First-principles data

HSE06 gives H_i in the interfacial region of Si3N4 on Si(111) (depth 3.1 Å in amorphous Si3N4 measured from interface 2, 2 Si bonds in the +1 charge state, 1 Si bonds in the -1 charge state, E_F at VBM(Si), chemical potential from isolated H2) (remark: one site in one model; the H stays a proton, with its electrons on the stack's own atoms; not converged with the cell's size; not checked against measurements) a defect formation energy in charge state 0 of -0.70 eV. optB88-vdW//rev-vdW-DF2 predicts that adsorbed atomic H on Al/Sc-terminated, (111)-oriented Al3Sc predosed with Br to a coverage of 8.6 × 10¹⁴ atoms/cm² (1.16 nm² surface supercell) (remark: the same calculation in rev-vdW-DF2 missed its lab check on clean surfaces) has a formation energy with H2(g) as the reference state of -0.27 eV and a change in adsorption energy relative to the clean surface (positive = weaker binding) of 0.16 eV. HSE06 (relaxed in HSE06) gives the fluorine-on-oxygen substitutional defect in amorphous indium-gallium-zinc oxide (In:Ga:Zn molar ratio of 5:1:3) (nearest neighbors of the original O atom: Ga (1.92 Å), Zn (2.14 Å), In (2.26 Å), In (2.28 Å), E_F = E_C, vs. ½F2 and ½O2) (remark: a learned potential made the glass; not checked against measurements; one site in one model) a formation energy in charge state +1 of -1.00 eV. r²SCAN+rVV10//rev-vdW-DF2 gives incoming Al atom adsorbed on Ru(0001) with 13.2 Al per nm² already on the surface (1.59 nm² surface supercell) (remark: the same calculation in rev-vdW-DF2 missed its lab check on clean surfaces; the surface itself rearranges; the search may have missed a lower arrangement of the layer) a ΔE_f (reference: Al(s)) of -0.97 eV.